Calculated properties

Mg<sub>3</sub>Pr (Fm-3m, no. 225) | PBEsol | net magnetic moment 0.6 μB/atom
Ta<sub>2</sub>Mo<sub>9</sub> (P-1, no. 2), hafnium-for-tantalum substitution, 1-in-6 replacement | BEEF-vdW | density of states within about 0.4 eV of the Fermi level 0.527 states/eV per atom
Zr<sub>5</sub>AlSb<sub>3</sub> (P6<sub>3</sub>/mcm, no. 193), neutral antimony-on-aluminum antisite defect, calculated in a cell of 36 atoms | r²SCAN+SOC | density of states within about 0.4 eV of the Fermi level 0.439 states/eV per atom
MgAcReO<sub>6</sub> (P312, no. 149), neutral rhenium self-interstitial, calculated in a cell of 27 atoms | HSE06 (remark: doubtful) | computed widest gap near the Fermi level 1.274 eV
CrMnPd<sub>6</sub> (P4/mmm, no. 123), cobalt-for-chromium substitution, 1-in-4 replacement | N12 | density of states within about 0.4 eV of the Fermi level 1.221 states/eV per atom | spin polarisation near the Fermi level 15.76 % | net spin moment of the cell 29.72 μB | largest spin moment on one atom 3.823 μB
CsLiSeO<sub>4</sub> (F-43m, no. 216) | TM (remark: doubtful) | hole mass (harmonic mean over directions) 2.885 m_e
hcp Co (P63/mmc) | PBEsol+DMFT | largest lasting moment of a d shell in the paramagnet 0.680 μB | largest instantaneous moment of a d shell 1.598 μB
ZrCuGa (P-6m2, no. 187), hafnium-for-zirconium substitution (site 1 of 2), 1-in-12 replacement | PBEsol | substitution energy 0.1 eV
ZnHgSe2 (Cm) | PBEsol | volume 25 Å³/atom
La<sub>6</sub>AlSb<sub>2</sub> (10-10) surface (P-62m, no. 189), 14.7 Å thick film | r²SCAN+D3(BJ) | density of states within about 0.2 eV of the Fermi level 1.398 states/eV per atom
HfAl3 (Fmmm) | LAK | reflectance at 589 nm 50.22 % | refractive index at 589 nm 4.676 | refractive index at 193 nm 1.137 | extinction coefficient at 193 nm 2.678
Ti<sub>3</sub>Sn (Pm-3m, no. 221), copper-for-tin substitution, 1-in-8 replacement | PBEsol | density of states within about 0.4 eV of the Fermi level 1.403 states/eV per atom
NaLiTe (100) surface (P4/nmm, no. 129), 6.7 Å thick film | HSE06 | computed smallest direct gap 2.494 eV
Cu3Al (P63/mmc), neutral Al-on-Cu antisite, 24-atom cell | PBEsol | density of states within about 0.4 eV of the Fermi level 0.298 states/eV per atom
TiGeTe4, sheet | LDA | ionization energy 4.9 eV
Mn<sub>2</sub>Zn<sub>5</sub>, slab cut parallel to the (001) plane, ~10 Å thick ({11-23} of the parent hexagonal lattice), outermost Mn replaced by Fe | PBEsol | net magnetic moment 0.8 μB/atom